| Compound | Symmetry | Case | Method | Remark | Magnetization M [μB per atom] |
|---|---|---|---|---|---|
| TiAu3Zn2 | P4/mmm | (110) surface, 4.3 Å film | HSE06 | - | 0.3 |
| MnFeNiGa | F-43m | (110) surface, 4.0 Å film | PBEsol | - | 1.6 |
| (100) NpFe₂Ge₂ surface | No. 139 | thickness t = 4.0 Å | PBEsol+SOC | doubtful | 0.1 |
| CrMn₃Te₈ | No. 166 | - | HSE06 | - | 1.0 |
| MnFe3Se4F4 | P3m1 | - | HSE06 | - | 1.4 |
| BaMnIn3 | Pm-3m | - | r2SCAN | - | 0.4 |
| Mn₂NiO₈ | No. 147 | nanosheet, N = 3 layers | r2SCAN | - | 0.2 |
| MgFe3O4 | Pm-3m | - | LAK | - | 1.5 |
| Pt2NiAg | - | (11-20) film, about 8 Å thick, with Zn for the outermost Ag | HSE12 | doubtful: the cells may be in different spin or electronic states, so their differences needn't come from the stated change | 0.5 |
| BaSr₂FeO₅ | - | (010) slab, ~12 Å thick, indexed on the ordered crystal's axes, outermost O replaced by S | r2SCAN | - | 0.5 |
| FeCo₄PdPt₅Cu | No. 6 | - | HISS | doubtful: the cell isn't fully relaxed | 1.2 |
| Pd₂Ni | - | (001) slab, slab thickness ca. 12 Å, Miller indices {110} referred to the underlying cubic lattice | HSE06 | - | 0.6 |